{"compound": "Hf2Te3Se", "space_group": "Pm", "method": "rev-vdW-DF2", "near-Fermi-level density of states (DOS, window half-width ≈ 0.4 eV) [states/eV per atom]": 0.244, "enthalpy of mixing ΔH_mix from the R-3m end members HfSe2 and HfTe2 [meV/atom]": 6.436}
{"compound": "Mo5Nb3CN7", "space_group": "No. 6", "system": "neutral niobium-on-molybdenum antisite defect (Nb_Mo) (site 1 of 5), periodic cell with 32 atoms", "method": "rev-vdW-DF2", "near-Fermi-level density of states (DOS, window half-width ≈ 0.4 eV) [states/eV per atom]": 0.294}
{"compound": "AuNi2Sc", "space_group": "No. 123", "system": "neutral gold vacancy (V_Au), periodic cell with 32 atoms", "method": "PBEsol", "remark": "doubtful", "near-Fermi-level density of states (DOS, window half-width ≈ 0.4 eV) [states/eV per atom]": 0.177}
{"compound": "AuNbZr6", "space_group": "No. 12", "method": "BEEF-vdW", "near-Fermi-level density of states (DOS, window half-width ≈ 0.4 eV) [states/eV per atom]": 1.346}
{"compound": "Ga25In2Hf9", "space_group": "No. 44", "system": "pair in the middle configuration", "method": "HSE06", "near-Fermi-level density of states (DOS, window half-width ≈ 0.4 eV) [states/eV per atom]": 0.217}
{"compound": "Sn2Ir", "space_group": "No. 225", "system": "tungsten dopant on a tin site (W_Sn), 1 in every 16 substituted", "method": "PBEsol", "near-Fermi-level density of states (DOS, window half-width ≈ 0.4 eV) [states/eV per atom]": 0.380}
{"compound": "Zr3GeN", "space_group": "No. 63", "system": "carbon dopant on a nitrogen site (C_N), 1 in every 6 substituted", "method": "AM05", "near-Fermi-level density of states (DOS, window half-width ≈ 0.4 eV) [states/eV per atom]": 0.505}
{"compound": "ordered TaW0.5Mo2.5", "space_group": "No. 69", "method": "r²SCAN", "near-Fermi-level density of states (DOS, window half-width ≈ 0.4 eV) [states/eV per atom]": 0.458}
{"compound": "AlSbSe4", "space_group": "C2/m", "system": "neutral Al interstitial, 36-atom cell", "method": "r2SCAN+D3(BJ)", "near-Fermi-level density of states (DOS, window half-width ≈ 0.4 eV) [states/eV per atom]": 0.168}
{"compound": "Ta2MoN3", "space_group": "P-62m", "system": "neutral Ta-on-Mo antisite, 36-atom cell", "method": "HISS", "remark": "doubtful: the cells may differ in a second way, such as a distortion that only some of them made, so their differences needn't come from the stated change", "near-Fermi-level density of states (DOS, window half-width ≈ 0.4 eV) [states/eV per atom]": 0.188}
{"compound": "CaCoMnGe2", "space_group": "I-4m2", "system": "Pb substituting for Ge, 1 in 10", "method": "PBEsol", "near-Fermi-level density of states (DOS, window half-width ≈ 0.4 eV) [states/eV per atom]": 0.617, "degree of spin polarisation around EF [%]": -18.95, "total spin magnetic moment of the cell [Bohr magnetons]": 12, "highest spin moment of any atom [Bohr magnetons]": 2.506}
{"compound": "Ba2PdSn3", "space_group": "Fmmm", "system": "neutral Ba vacancy (next to 4 Pd and 8 Sn), 24-atom cell", "method": "vdW-DF2", "near-Fermi-level density of states (DOS, window half-width ≈ 0.4 eV) [states/eV per atom]": 0.570}